A Ga atom (bonded to 4 O; 3.02 Å from the defect) at interstitial H (charge -1; as H on metal; nearest metals In at 1.8 Å, In at 1.8 Å, Ga at 3.0 Å, Ga at 3.1 Å and In at 3.3 Å) in amorphous indium gallium oxide with an atomic In:Ga ratio of 2:1 was studied in DFT (r2SCAN) (remark: such values missed their lab check; a learned potential made the glass; usually not the lowest form at this charge), where its ⁷¹Ga QCC (C_Q) equals -14.0 MHz and its quadrupolar asymmetry parameter ηQ equals 0.76.

Interstitial H paired with substitutional F on the O site in α-SnO (charge 0, C2 but nearly C2v symmetry, local vibrational mode: the 3rd highest of 3) was studied in HSE06 at r²SCAN's lattice, where its harmonic vibrational wavenumber equals 622 cm⁻¹.

Within PBEsol ΔSCF on r²SCAN+rVV10 geometries, an N atom (in H3N2; bonded to 2 H and N, and to Zn of the surface) of the adsorbed product of the step N2H4 → NHNH2* + H* (N2H4 dissociates at a bond to H) on ZnO(10-10) (wurtzite, clean surface) (coverage 0.75 × 10¹⁴ cm⁻²) (remark: the product may have lower forms) is found to have an EB(N 1s) (adsorbate-free surface E_vac = 0, calibrated to one experimental line) of 405.56 eV.

Within HSE06 on r²SCAN geometries, an O atom (bonded to 4 In at 2.16 to 2.43 Å) in amorphous indium zinc oxide with an atomic In:Zn ratio of 2:1 (defect-free, melt-quenched sample 3) (remark: such values missed their lab check; a learned potential made the glass) is found to have a ¹⁷O quadrupole coupling C_Q (eQV_zz/h) of 1.94 MHz.

Within hybrid DFT (HSE06), substitutional I on the Sb site in InSb (remark: this method missed its lab check) is found to have a most positive stable charge state of 2 e and a minimum stable charge state of 0.00 e.

The metal atom (of those within 4 Å) whose 1s level changes most at interstitial H (charge +1) in low-density amorphous InGaZnO4 (5.24 g/cm³) was studied in r²SCAN ΔSCF (remark: not checked against measurements; a learned potential made the glass; some sites include a lasting rearrangement of the glass), where its 1σ of the Zn 2p CLS (N = 16 sites with Zn as that atom) equals 0.30 eV.

Within hybrid DFT (HSE06), interstitial O near the orthorhombic Hf0.5Zr0.5O2(100)/amorphous SiO2 interface (distance to interface 1 = 4.8 Å, in a-SiO2, CN(Si) = 2 at q = 0, CN(Si) = 2 at q = -2) (remark: one site in one model; the defect moves or rebonds away from this site; its depth differs with its charge; this method missed its lab check; includes rebonding) is found to have a ΔQ (0/-2) of 20.1 amu^½ Å.

Within hybrid DFT (HSE06), Ga on Al's site next to a vacancy of Al in wurtzite AlN [P63mc] (charge -2, spin 1/2, about Cs symmetry, nucleus: N with 3 Al at 1.79 to 1.80 Å, 3.48 Å from the atom with the most spin, mean of 2 alike) is found to have a spin-up minus spin-down p occupation in the atom's PAW sphere of 0.019 electrons.